1. Ga4AlP5 [I-4m2], at 4.5 GPa: TASK computed band gap E<sub>g</sub> 2.3 eV
2. Ti-Rh compound TiRh [Pmma]: HSEsol computed band gap E<sub>g</sub> 0.0 eV [experiment: TiRh (phase not stated): band gap = 0 eV (a metal, no gap)]
3. PtBr<sub>2</sub> (platinum bromide) [Pa-3], lattice parameters set to PdBr<sub>2</sub> values: PBEsol computed band gap E<sub>g</sub> 0.0 eV
4. Cd<sub>2</sub>Ge<sub>2</sub>Sb<sub>3</sub>P [C2]: HISS computed band gap E<sub>g</sub> 0.8 eV
5. Gd3NbO7 [C2221], at 15 GPa: TM computed band gap E<sub>g</sub> 2.4 eV
6. simple cubic As: rVV10 computed band gap E<sub>g</sub> 0.0 eV [experiment: As (amorphous): band gap = 1.18 eV (300 K)]
7. M'-LuTaO4 [P2/c]: HSE06 computed band gap E<sub>g</sub> 5.7 eV
8. Cd<sub>2</sub>As<sub>3</sub>I [C2/c]: GLLB-SC computed band gap E<sub>g</sub> 1.4 eV
9. TiW<sub>2</sub>CrN<sub>2</sub> (titanium tungsten chromium nitride) [P4mm]: HSE06 computed band gap E<sub>g</sub> 0.0 eV
10. PbTi<sub>3</sub>O<sub>7</sub> (lead titanium oxide) [P2<sub>1</sub>/m], -3% [100] uniaxial strain, lateral dimensions fixed: HSE06 computed band gap E<sub>g</sub> 3.3 eV
11. TlAgCdS<sub>2</sub> (thallium silver cadmium sulfide) [P2/c], lattice parameters set to KAgCdS<sub>2</sub> values: r2SCANh computed band gap E<sub>g</sub> 2.2 eV
12. U-Ni compound UNi<sub>5</sub> [F-43m], +3% (001) biaxial strain, out-of-plane dimension fixed: r²SCAN computed band gap E<sub>g</sub> 0.0 eV